Calculated properties

According to transition-state theory on r²SCAN+rVV10, the etch step (*O)SiF3 + SF4(g) → *OSF3 + SiF4(g) (SF4 breaking the last Si-O back bond; once the site has reacted with 1 HF) on α-quartz SiO<sub>2</sub>(0001) with a silanol number of 9.7 OH/nm² (all geminal) (1.44 nm² surface cell) (remark: this method missed its lab check on barriers; the saddle may be that of another motion) has a log₁₀[r(1 Torr, 25 °C)/s⁻¹] for reaction from the gas phase (r per free site) of -19.3, a log₁₀[r(1 Torr, 250 °C)/s⁻¹] for reaction from the gas phase (r per free site) of -10.8, a log₁₀[r(1 Torr, 600 °C)/s⁻¹] for reaction from the gas phase (r per free site) of -6.0, a log₁₀ k, k in s⁻¹, for crossing the barrier from an intermediate at 25 °C of -12.4, a log₁₀ k, k in s⁻¹, for crossing the barrier from an intermediate at 250 °C of -1.3 and a log₁₀ k, k in s⁻¹, for crossing the barrier from an intermediate at 600 °C of 4.6.

According to transition-state theory on r²SCAN+rVV10, the etch step (*Ge)Ge(OH)3 + HF(g) → *GeH + GeF(OH)3(g) (HF breaking the last Ge-Ge back bond; once the site has reacted with 2 H2O) on H-terminated Ge(100)-(2×1) (one H per dimer atom) (1.28 nm² surface cell) (remark: this method missed its lab check on barriers) has a log₁₀[r(1 Torr, 25 °C)/s⁻¹] for reaction from the gas phase (r per free site) of -17.3, a log₁₀[r(1 Torr, 250 °C)/s⁻¹] for reaction from the gas phase (r per free site) of -8.8, a log₁₀[r(1 Torr, 600 °C)/s⁻¹] for reaction from the gas phase (r per free site) of -4.1, a base-10 logarithm of the first-order rate constant in s⁻¹ for reaction of the adsorbed reactant at 25 °C of -16.6, a base-10 logarithm of the first-order rate constant in s⁻¹ for reaction of the adsorbed reactant at 250 °C of -4.0 and a base-10 logarithm of the first-order rate constant in s⁻¹ for reaction of the adsorbed reactant at 600 °C of 2.8.